{"compound": "Mo", "space_group": "Im-3m", "system": "ordered alloy with yttrium at a site fraction x = 1/16 on the molybdenum sublattice, neutral Mo15Y cell of symmetry Pm-3m, in tension along [100], other stresses relaxed", "method": "DFT (r2SCAN)", "length of the most stretched Mo–Mo bond at 12.5% tensile strain [Å]": 3.796, "length of the most stretched Mo–Mo bond at 15% tensile strain [Å]": 3.936, "length of the most stretched Mo–Mo bond at 17.5% tensile strain [Å]": 4.074}